Relaxed structures from a DFT study of interstitial V at the Lomer edge dislocation in Si (Fd-3m)

They can include metastable forms and reference structures, such as a clean host or a free molecule. Learned potentials proposed many of the starting structures, and made any amorphous part.

The defect in the dipole's cell (Si560V, charge +1, net moment 2 μB), relaxed in r2SCAN:
561
Lattice="19.118 -19.3038 -1.9265 19.1181 19.3038 1.9234 0 0 15.3992" pbc="T T T"
Si 19.199 -17.249 -0.002
Si 21.215 -15.866 -0.002
Si 17.391 -15.841 -0.002
Si 15.895 -11.679 -0.002
Si 19.628 -11.74 -0.002
Si 23.469 -11.734 -0.003
Si 12.127 -11.553 -0.002
Si 25.449 -10.37 -0.003
Si 10.193 -10.293 0.003
Si 14.052 -10.291 -0.002
Si 17.785 -10.318 -0.002
Si 21.552 -10.347 -0.003
Si 8.273 -6.47 -0.001
Si 12.114 -6.471 -0.002
Si 15.825 -6.309 -0.002
Si 19.527 -6.199 -0.005
Si 23.398 -6.168 -0.002
Si 27.354 -6.04 -0.004
Si 31.278 -6.039 -0.005
Si 10.194 -5.237 -0.001
Si 6.49 -5.021 -0.001
Si 13.898 -5.022 -0.002
Si 17.578 -4.815 -0.003
Si 21.392 -4.815 -0.009
Si 25.294 -4.744 -0.003
Si 33.336 -4.739 -0.003
Si 29.317 -4.58 -0.006
Si 9.002 -1.244 -0.001
Si 11.384 -1.244 -0.001
Si 5.411 -0.765 -0.001
Si 14.975 -0.765 -0.002
Si 1.541 -0.709 -0.001
Si 18.846 -0.709 -0.002
Si 22.717 -0.667 -0.005
Si 35.907 -0.668 -0.004
Si 26.654 -0.562 -0.006
Si 31.971 -0.548 -0.004
Si 25.69 3.73 1.842
Si 18.849 -18.592 1.923
Si 17.581 -14.486 1.923
Si 21.395 -14.497 1.923
Si 19.532 -13.107 1.923
Si 23.396 -13.136 1.922
Si 15.83 -12.991 1.923
Si 10.194 -9.008 1.924
Si 14.05 -9.007 1.923
Si 17.783 -8.983 1.923
Si 21.552 -8.956 1.922
Si 25.45 -8.935 1.922
Si 29.313 -8.928 1.922
Si 8.262 -7.744 1.924
Si 12.127 -7.745 1.924
Si 15.895 -7.621 1.923
Si 19.628 -7.563 1.922
Si 23.471 -7.571 1.922
Si 27.377 -7.485 1.922
Si 10.193 -3.991 1.924
Si 6.583 -3.721 1.924
Si 13.804 -3.722 1.923
Si 17.387 -3.46 1.923
Si 21.208 -3.449 1.916
Si 25.179 -3.345 1.924
Si 33.466 -3.342 1.923
Si 29.324 -3.115 1.914
Si 8.505 -2.477 1.923
Si 11.882 -2.477 1.924
Si 4.986 -2.097 1.924
Si 15.4 -2.097 1.923
Si 19.196 -2.052 1.922
Si 23.061 -2.049 1.897
Si 35.57 -2.02 1.921
Si 27.08 -1.895 1.917
Si 31.57 -1.895 1.919
Si 7.939 1.895 1.924
Si 12.448 1.895 1.923
Si 3.938 2.021 1.924
Si 16.45 2.023 1.922
Si 20.312 2.064 1.914
Si 24.04 2.117 1.911
Si 34.522 2.1 1.919
Si 27.651 2.47 1.871
Si 31.004 2.497 1.901
Si 10.193 3.111 1.923
Si 6.044 3.343 1.924
Si 14.343 3.344 1.923
Si 18.29 3.443 1.921
Si 22.099 3.506 1.912
Si 32.933 3.732 1.916
Si 29.311 4.011 1.921
Si 8.257 7.482 1.924
Si 12.13 7.483 1.924
Si 16.035 7.572 1.924
Si 19.871 7.573 1.921
Si 23.617 7.62 1.93
Si 27.375 7.749 1.929
Si 10.194 8.926 1.924
Si 14.055 8.935 1.924
Si 17.948 8.964 1.923
Si 21.724 8.982 1.927
Si 25.454 9.014 1.925
Si 23.68 12.996 1.922
Si 16.11 13.139 1.924
Si 19.976 13.11 1.923
Si 18.111 14.498 1.923
Si 21.927 14.489 1.923
Si 19.199 -17.25 3.848
Si 21.215 -15.867 3.847
Si 17.39 -15.841 3.848
Si 15.895 -11.679 3.848
Si 19.628 -11.74 3.848
Si 23.469 -11.734 3.847
Si 12.127 -11.553 3.849
Si 25.449 -10.37 3.847
Si 10.193 -10.293 3.845
Si 14.052 -10.291 3.848
Si 17.784 -10.319 3.848
Si 21.552 -10.347 3.847
Si 8.273 -6.47 3.849
Si 12.114 -6.471 3.849
Si 15.825 -6.309 3.848
Si 19.529 -6.196 3.847
Si 23.399 -6.168 3.847
Si 27.356 -6.037 3.847
Si 31.276 -6.035 3.847
Si 10.194 -5.237 3.849
Si 6.49 -5.021 3.849
Si 13.898 -5.022 3.849
Si 17.578 -4.815 3.848
Si 21.396 -4.811 3.847
Si 25.294 -4.743 3.847
Si 33.337 -4.739 3.847
Si 29.316 -4.569 3.847
Si 9.001 -1.244 3.848
Si 11.382 -1.244 3.849
Si 5.41 -0.765 3.849
Si 14.969 -0.765 3.848
Si 22.597 -0.769 3.848
Si 1.54 -0.709 3.849
Si 18.828 -0.709 3.848
Si 35.905 -0.667 3.846
Si 26.679 -0.578 3.847
Si 31.969 -0.551 3.847
Si 7.545 0.545 3.849
Si 12.838 0.546 3.848
Si 3.603 0.669 3.849
Si 16.773 0.671 3.848
Si 20.624 0.727 3.847
Si 24.345 0.658 3.847
Si 34.1 0.77 3.846
Si 28.19 1.187 3.847
Si 30.566 1.282 3.847
V 25.946 2.272 3.847
Si 10.193 4.571 3.849
Si 6.169 4.74 3.849
Si 14.216 4.741 3.849
Si 18.107 4.81 3.848
Si 21.9 4.833 3.848
Si 25.617 4.992 3.847
Si 33.021 5.024 3.847
Si 29.32 5.247 3.847
Si 8.231 6.035 3.849
Si 12.154 6.035 3.849
Si 16.105 6.17 3.849
Si 19.958 6.213 3.848
Si 23.678 6.286 3.847
Si 27.392 6.46 3.848
Si 31.243 6.478 3.847
Si 21.723 10.323 3.848
Si 25.455 10.3 3.847
Si 14.057 10.37 3.849
Si 17.952 10.352 3.849
Si 16.034 11.737 3.849
Si 19.877 11.743 3.848
Si 23.611 11.685 3.847
Si 12.13 11.82 3.849
Si 22.118 15.845 3.848
Si 18.293 15.868 3.849
Si 20.309 17.252 3.848
Si 18.851 -18.593 5.773
Si 17.581 -14.486 5.773
Si 21.396 -14.497 5.772
Si 19.533 -13.107 5.772
Si 23.396 -13.136 5.772
Si 15.832 -12.988 5.775
Si 10.191 -9.013 5.771
Si 14.05 -9.008 5.773
Si 17.783 -8.984 5.773
Si 21.552 -8.956 5.772
Si 25.45 -8.935 5.772
Si 29.313 -8.928 5.772
Si 8.261 -7.746 5.773
Si 12.124 -7.748 5.772
Si 15.894 -7.622 5.773
Si 19.628 -7.563 5.773
Si 23.471 -7.571 5.772
Si 27.377 -7.485 5.772
Si 10.193 -3.991 5.773
Si 6.583 -3.72 5.774
Si 13.804 -3.721 5.773
Si 17.387 -3.459 5.772
Si 21.208 -3.449 5.779
Si 25.179 -3.345 5.77
Si 33.466 -3.341 5.771
Si 29.323 -3.115 5.78
Si 8.505 -2.477 5.773
Si 11.882 -2.477 5.774
Si 4.986 -2.097 5.774
Si 15.4 -2.097 5.773
Si 19.197 -2.052 5.773
Si 23.061 -2.049 5.798
Si 35.57 -2.02 5.772
Si 27.08 -1.896 5.777
Si 31.57 -1.895 5.775
Si 7.939 1.895 5.774
Si 12.448 1.895 5.774
Si 3.938 2.021 5.774
Si 16.45 2.023 5.775
Si 20.312 2.064 5.782
Si 24.041 2.117 5.784
Si 34.522 2.1 5.773
Si 27.651 2.47 5.823
Si 31.004 2.497 5.794
Si 10.193 3.111 5.774
Si 6.043 3.343 5.774
Si 14.342 3.344 5.774
Si 18.29 3.443 5.775
Si 22.099 3.505 5.783
Si 32.933 3.732 5.778
Si 29.311 4.011 5.773
Si 8.258 7.482 5.774
Si 12.13 7.483 5.774
Si 16.035 7.572 5.774
Si 19.871 7.573 5.775
Si 23.617 7.62 5.765
Si 27.375 7.749 5.766
Si 10.194 8.926 5.774
Si 14.055 8.935 5.774
Si 17.948 8.964 5.774
Si 21.724 8.982 5.768
Si 25.454 9.014 5.77
Si 23.68 12.996 5.772
Si 16.111 13.138 5.774
Si 19.976 13.11 5.773
Si 18.112 14.498 5.773
Si 21.927 14.489 5.773
Si 25.691 3.731 5.853
Si 19.2 -17.25 7.698
Si 21.217 -15.867 7.697
Si 17.393 -15.842 7.698
Si 15.896 -11.677 7.7
Si 19.629 -11.74 7.697
Si 23.469 -11.734 7.697
Si 12.127 -11.553 7.7
Si 25.449 -10.37 7.697
Si 10.196 -10.288 7.7
Si 14.052 -10.291 7.698
Si 17.785 -10.318 7.699
Si 21.552 -10.347 7.697
Si 8.272 -6.47 7.698
Si 12.113 -6.472 7.697
Si 15.825 -6.309 7.698
Si 19.527 -6.199 7.699
Si 23.398 -6.168 7.696
Si 27.354 -6.04 7.699
Si 31.278 -6.039 7.699
Si 10.193 -5.237 7.698
Si 6.49 -5.021 7.698
Si 13.897 -5.023 7.697
Si 17.578 -4.815 7.698
Si 21.392 -4.815 7.703
Si 25.294 -4.744 7.697
Si 33.336 -4.738 7.697
Si 29.317 -4.58 7.7
Si 9.002 -1.244 7.698
Si 11.384 -1.245 7.699
Si 5.411 -0.765 7.699
Si 14.975 -0.765 7.698
Si 1.541 -0.71 7.699
Si 18.846 -0.709 7.698
Si 22.717 -0.667 7.7
Si 35.907 -0.668 7.697
Si 26.654 -0.562 7.701
Si 31.971 -0.548 7.698
Si 7.545 0.545 7.699
Si 12.841 0.545 7.699
Si 3.604 0.668 7.699
Si 16.782 0.669 7.699
Si 20.655 0.712 7.7
Si 24.529 0.764 7.69
Si 34.102 0.767 7.698
Si 28.131 1.205 7.722
Si 30.512 1.238 7.705
Si 10.193 4.572 7.699
Si 6.17 4.74 7.698
Si 14.216 4.741 7.699
Si 18.106 4.812 7.7
Si 21.906 4.837 7.712
Si 33.023 5.031 7.702
Si 25.606 5.061 7.747
Si 29.316 5.245 7.705
Si 8.231 6.035 7.698
Si 12.154 6.035 7.699
Si 16.105 6.17 7.699
Si 19.96 6.213 7.705
Si 23.661 6.325 7.7
Si 27.404 6.489 7.698
Si 31.238 6.477 7.698
Si 21.725 10.319 7.695
Si 25.455 10.296 7.697
Si 14.057 10.37 7.698
Si 17.952 10.352 7.699
Si 16.035 11.737 7.699
Si 19.879 11.741 7.696
Si 23.612 11.683 7.697
Si 12.13 11.821 7.698
Si 22.118 15.845 7.697
Si 18.293 15.869 7.698
Si 20.309 17.252 7.697
Si 18.851 -18.593 9.623
Si 17.581 -14.486 9.622
Si 21.396 -14.497 9.622
Si 19.533 -13.107 9.622
Si 23.396 -13.136 9.622
Si 15.828 -12.992 9.623
Si 10.194 -9.006 9.623
Si 14.05 -9.007 9.623
Si 17.783 -8.983 9.624
Si 21.551 -8.956 9.622
Si 25.45 -8.936 9.622
Si 29.313 -8.929 9.622
Si 8.262 -7.743 9.624
Si 12.127 -7.744 9.623
Si 15.894 -7.621 9.623
Si 19.627 -7.563 9.624
Si 23.47 -7.571 9.621
Si 27.377 -7.486 9.623
Si 10.193 -3.992 9.623
Si 6.583 -3.721 9.624
Si 13.803 -3.723 9.623
Si 17.387 -3.459 9.622
Si 21.214 -3.436 9.622
Si 25.161 -3.348 9.623
Si 33.464 -3.342 9.622
Si 29.316 -3.115 9.622
Si 8.505 -2.477 9.623
Si 11.882 -2.478 9.623
Si 4.986 -2.098 9.624
Si 15.4 -2.098 9.623
Si 19.197 -2.053 9.623
Si 23.057 -2.023 9.623
Si 35.57 -2.021 9.622
Si 27.057 -1.904 9.626
Si 31.569 -1.896 9.623
Si 7.939 1.895 9.623
Si 12.447 1.895 9.623
Si 3.938 2.021 9.624
Si 16.448 2.022 9.623
Si 20.303 2.056 9.624
Si 24.095 2.095 9.619
Si 34.525 2.1 9.622
Si 27.63 2.473 9.625
Si 31.006 2.479 9.625
Si 10.192 3.11 9.623
Si 6.044 3.343 9.623
Si 14.341 3.343 9.623
Si 18.287 3.439 9.623
Si 22.111 3.463 9.623
Si 25.702 3.705 9.633
Si 32.928 3.723 9.622
Si 29.314 3.99 9.624
Si 8.257 7.482 9.623
Si 12.13 7.483 9.623
Si 16.034 7.572 9.624
Si 19.87 7.574 9.629
Si 23.61 7.632 9.629
Si 27.379 7.756 9.629
Si 10.193 8.926 9.623
Si 14.054 8.936 9.623
Si 17.947 8.965 9.626
Si 21.718 8.99 9.624
Si 25.455 9.016 9.624
Si 23.68 12.996 9.621
Si 16.11 13.14 9.623
Si 19.976 13.11 9.621
Si 18.112 14.498 9.622
Si 21.927 14.489 9.622
Si 19.2 -17.25 11.547
Si 21.217 -15.867 11.547
Si 17.392 -15.842 11.547
Si 15.895 -11.678 11.546
Si 19.629 -11.74 11.547
Si 23.469 -11.734 11.547
Si 12.127 -11.553 11.546
Si 25.449 -10.371 11.547
Si 10.196 -10.288 11.547
Si 14.051 -10.292 11.547
Si 17.784 -10.319 11.547
Si 21.552 -10.346 11.547
Si 8.273 -6.47 11.55
Si 12.113 -6.472 11.55
Si 15.825 -6.309 11.548
Si 19.53 -6.194 11.547
Si 23.395 -6.17 11.547
Si 27.351 -6.038 11.547
Si 31.276 -6.037 11.547
Si 10.193 -5.237 11.549
Si 6.49 -5.021 11.549
Si 13.897 -5.023 11.549
Si 17.578 -4.815 11.547
Si 21.395 -4.807 11.547
Si 25.288 -4.746 11.547
Si 33.335 -4.739 11.547
Si 29.313 -4.576 11.547
Si 9.002 -1.244 11.548
Si 11.384 -1.245 11.548
Si 5.411 -0.765 11.549
Si 14.975 -0.765 11.547
Si 1.541 -0.71 11.549
Si 18.846 -0.709 11.547
Si 22.718 -0.669 11.547
Si 35.907 -0.668 11.546
Si 26.663 -0.548 11.547
Si 31.966 -0.546 11.547
Si 7.545 0.545 11.548
Si 12.84 0.545 11.548
Si 3.604 0.668 11.549
Si 16.782 0.669 11.547
Si 20.655 0.711 11.547
Si 24.528 0.762 11.547
Si 34.1 0.766 11.546
Si 28.127 1.235 11.546
Si 30.508 1.242 11.547
Si 10.193 4.571 11.548
Si 6.17 4.74 11.548
Si 14.216 4.74 11.548
Si 18.107 4.81 11.547
Si 21.922 4.819 11.547
Si 25.606 5.026 11.547
Si 33.019 5.025 11.546
Si 29.314 5.239 11.547
Si 8.231 6.035 11.548
Si 12.154 6.035 11.548
Si 16.106 6.169 11.548
Si 19.97 6.2 11.548
Si 23.676 6.309 11.547
Si 27.393 6.47 11.547
Si 31.235 6.473 11.546
Si 21.722 10.327 11.547
Si 25.455 10.301 11.547
Si 14.057 10.369 11.549
Si 17.949 10.356 11.548
Si 16.032 11.74 11.548
Si 19.875 11.746 11.548
Si 23.611 11.686 11.547
Si 12.131 11.818 11.55
Si 22.118 15.844 11.548
Si 18.293 15.867 11.548
Si 20.309 17.251 11.547
Si 18.851 -18.593 13.472
Si 17.581 -14.486 13.472
Si 21.396 -14.497 13.472
Si 19.533 -13.107 13.472
Si 23.396 -13.136 13.472
Si 15.832 -12.988 13.471
Si 10.191 -9.013 13.475
Si 14.049 -9.008 13.472
Si 17.782 -8.984 13.472
Si 21.551 -8.956 13.472
Si 25.45 -8.936 13.471
Si 29.313 -8.929 13.471
Si 8.261 -7.746 13.474
Si 12.124 -7.748 13.474
Si 15.894 -7.622 13.473
Si 19.627 -7.564 13.47
Si 23.47 -7.571 13.472
Si 27.377 -7.486 13.471
Si 10.193 -3.991 13.473
Si 6.583 -3.72 13.474
Si 13.804 -3.721 13.473
Si 17.387 -3.459 13.472
Si 21.214 -3.436 13.472
Si 25.161 -3.348 13.47
Si 33.464 -3.342 13.472
Si 29.316 -3.115 13.472
Si 8.505 -2.476 13.473
Si 11.882 -2.477 13.473
Si 4.986 -2.097 13.474
Si 15.401 -2.097 13.472
Si 19.197 -2.053 13.472
Si 23.057 -2.023 13.471
Si 35.57 -2.02 13.471
Si 27.057 -1.905 13.467
Si 31.568 -1.896 13.471
Si 7.939 1.895 13.473
Si 12.447 1.895 13.473
Si 3.939 2.021 13.473
Si 16.447 2.022 13.472
Si 20.303 2.056 13.471
Si 24.095 2.095 13.476
Si 34.525 2.099 13.47
Si 27.63 2.473 13.468
Si 31.006 2.479 13.469
Si 10.192 3.11 13.473
Si 6.044 3.343 13.473
Si 14.341 3.343 13.473
Si 18.286 3.439 13.472
Si 22.111 3.463 13.472
Si 25.702 3.705 13.46
Si 32.929 3.723 13.471
Si 29.314 3.99 13.47
Si 8.257 7.482 13.473
Si 12.13 7.482 13.473
Si 16.034 7.571 13.472
Si 19.87 7.574 13.466
Si 23.61 7.632 13.465
Si 27.379 7.756 13.465
Si 10.194 8.925 13.473
Si 14.056 8.934 13.473
Si 17.947 8.965 13.47
Si 21.718 8.99 13.471
Si 25.454 9.016 13.471
Si 23.68 12.997 13.473
Si 16.109 13.139 13.474
Si 19.976 13.109 13.474
Si 18.112 14.498 13.474
Si 21.927 14.489 13.473
Si 25.606 5.061 15.347
Si 7.545 0.545 15.398
Si 12.841 0.545 15.398
Si 3.604 0.668 15.399
Si 16.782 0.669 15.397
Si 20.655 0.713 15.394
Si 24.529 0.764 15.404
Si 34.102 0.767 15.394
Si 28.131 1.205 15.371
Si 30.511 1.238 15.389
Si 10.193 4.571 15.398
Si 6.17 4.74 15.398
Si 14.216 4.741 15.398
Si 18.106 4.812 15.395
Si 21.906 4.837 15.382
Si 33.023 5.03 15.391
Si 29.316 5.245 15.388
Si 8.231 6.035 15.398
Si 12.154 6.035 15.398
Si 16.105 6.17 15.398
Si 19.96 6.213 15.391
Si 23.661 6.325 15.394
Si 27.404 6.489 15.396
Si 31.238 6.477 15.395
Si 21.725 10.319 15.4
Si 25.455 10.296 15.397
Si 14.058 10.369 15.397
Si 17.952 10.352 15.397
Si 16.034 11.737 15.398
Si 19.879 11.741 15.399
Si 23.612 11.683 15.398
Si 12.132 11.818 15.397
Si 22.117 15.845 15.398
Si 18.292 15.868 15.398
Si 20.308 17.252 15.397
